Simulation summary

Q: What does PET-OMAD-S (machine-learned potential) give for Cu6BiAsTe8 (Amm2, no. 38)?
A: The shear modulus (Hill average) is 12.96 GPa, the Young's modulus (Hill average) is 36.07 GPa, the highest zone-centre vibration of the computed cell is 201.2 cm⁻¹, the energy of mixing from Cu3AsTe4 and Cu3BiTe4 in the I-42m structure is 5.549 meV/atom, the Poisson's ratio (Hill average) is 0.391 and the longitudinal speed of sound in a polycrystal is 3.349 km/s.

Q: What does GGA-PBEsol give for the (010) facet of Pd3Au4 (Immm, no. 71) (d_slab = 5.9 Å)?
A: The density of states within about 0.2 eV of the Fermi level is 0.824 states/eV per atom.

Task: estimate the OFR2 result for Se-site As (As_Se) (next to 3 Mo) in ordered W0.5Mo0.5SSe (P3m1, no. 156) (substituted fraction x = 1/8) (remark: doubtful: it includes the strain energy of another functional's geometry).
Answer: substitution energy 1.50 eV

Q: What does GGA-PBEsol give for Hf-site Zr (Zr_Hf) in Hf3VC4 (Pm-3m, no. 221) (substituted fraction x = 1/12)?
A: The substitution energy is 0.22 eV.

Task: estimate the r²SCAN result for the (100) facet of Y4AsTe3 (I4/mmm, no. 139) (d_slab = 12.0 Å).
Answer: mean distance to the nearest neighbour 2.942 Å, distance between the film's outermost nuclei 9.983 Å and shortest distance between two atoms 2.792 Å

Task: estimate the r²SCAN+rVV10 result for W-site Ti (Ti_W) in ordered W0.5Mo2.5Al (P-4m2, no. 115) (substituted fraction x = 1/4).
Answer: density of states within about 0.4 eV of the Fermi level 0.399 states/eV per atom

Q: What does r²SCAN give for a neutral vacancy on the Sc sublattice (V_Sc) in ScSe (scandium monoselenide) (P63/mmc, no. 194) (32-atom simulation cell)?
A: The density of states within about 0.4 eV of the Fermi level is 0.471 states/eV per atom.

Q: What does GGA-PBEsol give for the (010) facet of Y6PSe3S2 (C2/m, no. 12) (d_slab = 5.9 Å) (remark: doubtful)?
A: The density of states within about 0.2 eV of the Fermi level is 0.475 states/eV per atom.

Q: What does SOGGA11 give for Co2NiPd11Sb2 (I4/mmm, no. 139)?
A: The density of states within about 0.4 eV of the Fermi level is 1.137 states/eV per atom, the spin polarisation near the Fermi level is -51.63 % and the largest spin moment on one atom is 2.113 μB.

Task: estimate the GGA-PBEsol result for a neutral Ni vacancy in Sc5Ni2Bi (I4/mcm) (32-atom cell, from the pure elements).
Answer: formation energy 1.87 eV

Task: estimate the HISS+SOC result for a sheet of Hf2ZrS4Se2 (Cm) (2 layers) (remark: doubtful).
Answer: ionization energy 6.76 eV

Task: estimate the PET-OMat-S (machine-learned potential) result for Y3Mn4Sn4 (Immm, no. 71).
Answer: formation energy -0.33 eV per atom